| compound | space group | system | theory | remark | result |
|---|---|---|---|---|---|
| Si (elemental silicon) | #227 | gallium replacing silicon at the Frank partial dislocation bordering an inserted extra plane, Burgers vector 1/3⟨111⟩, line along ⟨110⟩, fault plane (111), core structure: 5/7 ring, with every atom fourfold, one defect per 15.4 Å of line | HSE06 on r2SCAN geometries | the same calculation in r2SCAN missed its lab check | binding energy to the dislocation (positive = attractive) at a Fermi level 0.19 eV above the VBM 1.06 eV; binding energy to the dislocation (positive = attractive) at a Fermi level 0.8 eV above the VBM 0.53 eV |
| SiC (carborundum) | #186 | phosphorus replacing silicon at the carbon-core 30° Shockley partial basal dislocation, 4H polytype, Burgers vector 1/3⟨1-100⟩, line along ⟨11-20⟩, glide plane (0001), core structure: glide set, with its core atoms paired along the line, one defect per 12.3 Å of line | r2SCAN | this method missed its lab check in Si | binding energy to the dislocation (positive = attractive) at a Fermi level 0.44 eV above the VBM 0.31 eV; binding energy to the dislocation (positive = attractive) at a Fermi level 1.85 eV above the VBM 1.37 eV |